At the r²SCAN level, Ba4Mg3Si4Sr (Pm) shows an elastic-constant Debye temperature TD of 227.4 K.
According to GGA-PBEsol, Ge2PtTi2 (P4/mbm) has an elastic-constant Debye temperature TD of 393.0 K.
According to GGA-PBEsol, La8P4Se3 (C2/m) has an elastic-constant Debye temperature TD of 277.9 K.
According to GGA-PBEsol, AcKSeTe (R3m) has an elastic-constant Debye temperature TD of 173.6 K.
At the PET-MAD-S 1.6 (machine-learned potential) level, C3Ca2 (Pnnm) shows an elastic-constant Debye temperature TD of 353.7 K.
At the MACE-MPA-0 (machine-learned potential) level, Ca3MgHg4As4 (P1) shows an elastic-constant Debye temperature TD of 150.3 K.
At the GGA-PBEsol level, AlInTi2 (P4/mmm) shows an elastic-constant Debye temperature TD of 435.0 K.
According to GGA-PBEsol, NiBiTe (Pmn21) has an elastic-constant Debye temperature TD of 228.1 K.
According to PET-OMat-S (machine-learned potential), Al12CoNi2 (C2/m) has an elastic-constant Debye temperature TD of 474.5 K.
At the r²SCAN level, Hf7NbIn4 (Cm) shows an elastic-constant Debye temperature TD of 251.0 K.
According to GGA-PBEsol, Ni6Sc2Si (C2/m) has an elastic-constant Debye temperature TD of 428.1 K.
According to r²SCAN, ZrSi2 (P21/m) has an elastic-constant Debye temperature TD of 579.5 K. When ZrSi2 (Cmcm) is measured, the Debye temperature is 678 K.
At the GGA-PBEsol level, CoPtReV (P2/m) (remark: doubtful: it relaxed to a cell whose proportions differ from the given one's by over 8%) shows an elastic-constant Debye temperature TD of 458.3 K.
According to r²SCAN, Sc3RhGaAl2Ge2 (Amm2) has an elastic-constant Debye temperature TD of 489.6 K.
At the N12 level, As8HgMg2Si4Zn (Pm) shows an elastic-constant Debye temperature TD of 279.3 K.
According to PET-MAD-S 1.6 (machine-learned potential), B2CV6 (R-3) has an elastic-constant Debye temperature TD of 624.7 K.